{"compound": "AlP (aluminum monophosphide)", "system": "atomically thin sheet", "method": "PBEsol", "in-plane ⟨Y_2D⟩ [N/m]": 56.56}
{"compound": "BN", "system": "sheet", "method": "SevenNet-l3i5 (machine-learned potential)", "in-plane ⟨Y_2D⟩ [N/m]": 241.4}